According to PBE+D3(BJ), Sr4As2O (I4/mmm, tetragonal) (uniaxial strain ∥ [110]: +3%) has a volume of 27.4 Å³/atom.